DFT results

HSE06 hybrid DFT gives a defect pair of a P substitutional on Si and a vacant O site in tetragonal HfSiO4 in #141 a metastable triple donor level (+3/+2) above Ev of 3.01 eV, a metastable triple donor level (+3/+2) below Ec of 4.23 eV, a metastable double donor level (+2/+1) above Ev of 1.68 eV, a metastable double donor level (+2/+1) below Ec of 5.56 eV, a metastable donor level (+1/0) above Ev of 5.84 eV and a metastable donor ionization energy (+1/0) of 1.40 eV. r2SCAN meta-GGA predicts that the triclinic Mo3S4 (01-1) surface in #2 (S-terminated, with S and 2 S beneath) has a work function of 4.56 eV. r2SCAN+rVV10 gives a neutral vacant Cs site in orthorhombic CsCu2Br3 in #63 (Cs-rich) a formation enthalpy of 3.79 eV. r2SCAN on a learned potential's paths predicts that interstitial Al (Al_{i}) diffusion in θ-CuAl2 in #140 (path: the easiest) has an Em of 0.19 eV. r2SCAN+U predicts that the (21-34) surface of La3MoO6 in R-3 (ending in LaO over LaO and O, from the bulk band edges) has an ionization potential (IP) of 3.27 eV. r2SCAN+rVV10 predicts that the orthorhombic PbVO3Cl (100) surface in #62 (Pb-terminated, with O beneath, from the bulk band edges) has an ionization potential (IP) of 6.53 eV. r2SCAN meta-GGA gives the NiAs-type CoSe (10-11) surface in #194 (terminated by a half layer of Co, with Se beneath) a sphere-integrated magnetic moment of the topmost cobalt atoms of 1.86 Bohr magnetons. r2SCAN+rVV10 with HSE06 band edges predicts that a Ba substitutional on Rb in tetragonal RbNaS in #129 (at the chemical potential limit most favorable to the defect) (remark: further charges may be stable) has a formation energy E_f of the defect with charge +1 for a Fermi level at the top of the valence band of -2.12 eV and a formation energy E_f of the defect with charge 0 for a Fermi level at the top of the valence band of 1.27 eV. r2SCAN meta-GGA gives the (103) surface of tetragonal BaNi2As2 in I4/mmm (ending in Ni over As) a surface energy σ of 0.59 J m⁻². r2SCAN meta-GGA predicts that the triclinic SrRuF6 (01-1) surface in #2 (F-terminated, with F, F and SrRu beneath) has an outward displacement of the outermost F atoms relative to the slab centre of -0.05 Å. HSE06 hybrid DFT predicts that Hf on Zr's site next to interstitial O in monoclinic ZrO2 in P21/c has a pair binding energy for Fermi level at the host's own trapped hole's level (positive if bound) of 0.00 eV, a pair binding energy for Fermi energy at mid-gap (positive if bound) of 0.00 eV, a pair binding energy for Fermi energy at the conduction band edge (positive if bound) of 0.00 eV and a pair binding energy for neutral pair from neutral constituents (positive if bound) of -0.04 eV. r2SCAN meta-GGA predicts that the (100) surface of HoCu4Ag in F-43m (ending in half a plane of Cu over Ag and, on the other side, ending in half a plane of Cu over Ho) has an average surface formation energy of 1.57 J m⁻² and an azimuthally averaged mean surface stress (tensile > 0) of 1.1 N/m. r2SCAN meta-GGA predicts that the orthorhombic Bi2CuSnS5 (001) surface in #36 (S-terminated, with CuSn beneath) has a work function of 5.36 eV. r2SCAN+rVV10 with HSE06 band edges predicts that a Cl substitutional on As in cubic InAs in #216 has a double donor level (+2/+1) above Ev of 0.41 eV, a double donor level (+2/+1) below Ec of 0.01 eV, a donor level (+1/0) above Ev of 0.42 eV and a donor ionization energy (+1/0) of 0.00 eV. HSE06 hybrid DFT gives GaCrSe3 in P21/m a theoretical monolayer bandgap Eg of 1.54 eV. r2SCAN with HSE06 band edges predicts that a H interstitial in orthorhombic CoSbS3 in #62 has a donor level (+1/0) above Ev of 0.93 eV and a donor ionization energy (+1/0) of 0.13 eV. r2SCAN+rVV10 with HSE06 band edges gives a Pr substitutional on Zn in monoclinic ordered Mg0.5Zn0.5Se in #8 (2a (0.49, 0, 0.49)) (remark: further charges may be stable; 4f levels left out) a transition level (+1/-1) above Ev of 2.89 eV and a transition level (+1/-1) below Ec of 0.11 eV. r2SCAN with HSE06 band edges predicts that an As substitutional on Sb in tetragonal Ti2FePtSb2 in #122 (at the chemical potential limit most favorable to the defect) has a formation energy E_f of the defect with charge 0 for a Fermi level at the top of the valence band of 0.48 eV. r2SCAN meta-GGA gives a chemically disordered alloy of Pd0.278Mn0.722NiAs in #189 an E_mix of 8.0 meV/atom, a regular solution parameter Ω of 0.120 eV per shared site, a crystal density of 8.22 g/cm^3 and a relative excess volume V^E/V_Vegard of -0.3 %. r2SCAN with HSE06 band edges predicts that monoclinic Zn2As2O7 in #15 (remark: only lower bounds) has an n-type doping limit below the CBM of 0.52 eV. HSE06 hybrid DFT gives an In antisite on the Hg site in monoclinic Cu2HgIn2S5 in #8 a donor level (+1/0) above Ev of 0.74 eV and a donor ionization energy (+1/0) of 0.00 eV. HSE06 hybrid DFT predicts that interstitial In in In3AlSb4 in I-42m (remark: further charges may be stable) has a donor level (+1/0) above Ev of 0.83 eV and a donor ionization energy (+1/0) of 0.00 eV. r2SCAN with HSE06 band edges predicts that Er on Na's site in KNaSmTaO5 in P4/nmm (remark: further charges may be stable) has an emission bandwidth at 300 K for hole capture by a center of charge +1 of 0.67 eV. r2SCAN meta-GGA gives a neutral vacant Ga site in orthorhombic Y3Ag3Ga8 in #71 (lattice site 8l, (x, y, z) = (0, 0.28, 0.14), gallium-rich environment) a formation enthalpy of 0.91 eV. r2SCAN meta-GGA gives orthorhombic Cu2GeSe3 a formation energy per atom of -0.29 eV/atom. Measurements on Cu2GeSe3 (Imm2) find a formation enthalpy of -173.9 kJ/mol (298 K, EMF). PBE0 predicts that a defect pair of a Ga substitutional on Mg and a Na substitutional on Mg in rock salt MgO has a pair binding energy for (Ga_{Mg}–Na_{Mg})⁰ from Ga_{Mg}⁺¹ + Na_{Mg}⁻¹ (positive if bound) of 0.45 eV and a pair binding energy for (Ga_{Mg}–Na_{Mg})⁻² from Ga_{Mg}⁻¹ + Na_{Mg}⁻¹ (positive if bound) of -0.29 eV. r2SCAN meta-GGA predicts that the orthorhombic U3Ni4Si4 (011) surface in #71 (terminated by a half layer of U, with Ni and Si beneath) has a surface energy σ of 1.80 J m⁻². r2SCAN with HSE06 band edges predicts that Ba vacancy in KBaYSi2O7 in P21/c (in the growth that favours it most) (remark: further charges may be stable) has a formation energy E_f of the defect with charge +2 for a Fermi level at the top of the valence band of 4.89 eV, a formation energy E_f of the defect with charge +1 for a Fermi level at the top of the valence band of 4.37 eV, a formation energy E_f of the defect with charge 0 for a Fermi level at the top of the valence band of 4.50 eV, a formation energy E_f of the defect with charge -1 for a Fermi level at the top of the valence band of 4.58 eV and a formation energy E_f of the defect with charge -2 for a Fermi level at the top of the valence band of 6.29 eV. r2SCAN+rVV10 with HSE06 band edges predicts that a H interstitial in antiperovskite Sr3SnO (remark: further charges may be stable) has a transition level (+1/-1) above Ev of 0.09 eV and a transition level (+1/-1) below Ec of 0.07 eV. r2SCAN meta-GGA predicts that the alpha-IrSn4 (10-11) surface (terminated by 4 Sn, with Sn beneath and, on the other side, Sn-terminated, with 2 Sn beneath) has an average surface formation energy of 0.69 J m⁻² and an azimuthally averaged mean surface stress (tensile > 0) of 1.5 N/m. r2SCAN+U gives the triclinic MgV4O10·4H2O (100) surface in #2 (O-terminated, with H beneath) a surface energy σ of 0.58 J m⁻². HSE06 hybrid DFT predicts that a defect pair of a P substitutional on Te and a vacant Te site in cubic ZnTe in #216 (remark: the host may rearrange around P_Te–v_Te(-1); P_Te–v_Te can rearrange into a lower defect) has a metastable acceptor ionization energy (0/-1) of 0.80 eV and a metastable acceptor level (0/-1) below Ec of 1.43 eV.